DFT results

Formula & Symmetry & System & Functional & Result \\
\hline
LiHg2InTe4 & I-4 & temperature: 300 & Boltzmann equation in r2SCAN & r2SCAN BTE lattice thermal conductivity at room temperature, averaged over x, y and z 0.70 W m-1 K-1; lattice contribution to the thermal conductivity along the least conducting axis at room temperature, calculated by solving the BTE with the r²SCAN functional 0.63 W m-1 K-1; anisotropy factor κ_lat(max)/κ_lat(min) at room temperature from the BTE with the r2SCAN meta-GGA 1.18; average phonon linewidth-to-frequency ratio at room temperature from the Boltzmann transport equation with r2SCAN 5.21 %; relative coherence contribution to the lattice thermal conductivity at room temperature (BTE, r2SCAN) 9.48 % \\
CuTl3O2 & P4_12_12, tetragonal & - & r2SCAN+U & heat of formation -0.63 eV atom⁻¹ \\
β-SeO2 & - & - & r2SCAN+rVV10 & κL along a at room temperature (BTE, r2SCAN) 3.33 W m-1 K-1; b-axis κl at room temperature obtained by solving the BTE with the r²SCAN functional 1.28 W m-1 K-1; lattice contribution to the c-axis thermal conductivity at room temperature from Boltzmann transport theory at the r2SCAN level 1.06 W m-1 K-1; Λ50 at room temperature (phonon BTE, r2SCAN) 3.0 nm; r2SCAN-BTE orientationally averaged lattice thermal conductivity at room temperature in the isotopically pure limit 1.90 W m-1 K-1; fractional four-phonon contribution to the inverse lifetime of heat-carrying phonons at room temperature from Boltzmann transport theory at the r2SCAN level 26.0 % \\
Mg2Sn2As3P & C2 & (30-1) surface & r2SCAN+rVV10 & VBM depth below vacuum 5.31 eV \\